DFT results

With SOGGA11, we obtain for trigonal bismuth oxysulfide (Bi2O2S) [P-3m1] ((0001) biaxial strain, ε = +1%) a direction-averaged in-plane stress σ_ip (positive for tension) of 1.271 GPa.
With HISS, we obtain for Sn3Si4C3 [R3m] (+3% biaxial strain in the (0001) plane) a direction-averaged in-plane stress σ_ip (positive for tension) of 6.452 GPa.
Calculations on TeO3 [R-3c] (-3% biaxial strain in the (0001) plane) with DFT-PBEsol (remark: doubtful: two programs disagree under PBEsol) yield a direction-averaged in-plane stress σ_ip (positive for tension) of -4.531 GPa.
Calculations on Sr3Ti2ZrO9 [P-3m1] (+2.4% biaxial strain in the (0001) plane, other dimensions held) with DFT-r2SCAN yield a direction-averaged in-plane stress σ_ip (positive for tension) of 9.237 GPa.